## monoclinic HfO2 [P2_1/c], complex formed by magnesium replacing hafnium and zirconium replacing hafnium, charge -1, spin 1/2, about C1 symmetry, nucleus: Hf with 7 O at 2.04 to 2.23 Å, 2.23 Å from the atom with the most spin
hybrid DFT (HSE06) results
remark: this charge is never the stable one; the isotropic part lacks core polarization
smallest-magnitude principal value of the ¹⁷⁷Hf hyperfine tensor: -14.9 MHz
¹⁷⁷Hf HFC principal value Aii (second largest in magnitude): -15.7 MHz
¹⁷⁷Hf HFC principal value Aii (greatest in magnitude): -17.5 MHz

## ordered Hf0.5Zr0.5O2 [Pc], complex formed by silicon replacing hafnium and the oxygen self-interstitial, polar orthorhombic phase, Hf and Zr in alternate (001) planes, charge +1, spin 1/2, about C1 symmetry, nucleus: Hf with 7 O at 2.02 to 2.28 Å, 3.1 Å from the atom with the most spin
hybrid DFT (HSE06) results
remark: this charge is never the stable one; the isotropic part lacks core polarization
smallest-magnitude principal value of the ¹⁷⁷Hf hyperfine tensor: 8.73 MHz
¹⁷⁷Hf HFC principal value Aii (second largest in magnitude): 8.88 MHz
¹⁷⁷Hf HFC principal value Aii (greatest in magnitude): 22.4 MHz